Computed values

Q: What does DFT (r2SCAN) give for OsBaCs2O6 (Fm-3m, no. 225)?
A: The high-frequency dielectric constant ε_∞ (r2SCAN) is 4.09.

Task: estimate the DFT (r2SCAN) result for TlNaTe2 (I-42d, no. 122).
Answer: average volume per atom 40.1 A^3/atom

Task: estimate the DFT (PBE) result for Bi4Ti3Er (Fmmm, no. 69).
Answer: shear modulus 47 GPa and Young's modulus 117 GPa

Task: estimate the DFT (r2SCAN) result for Ba2CdC6N6 (C2, no. 5).
Answer: average volume per atom 21.2 A^3/atom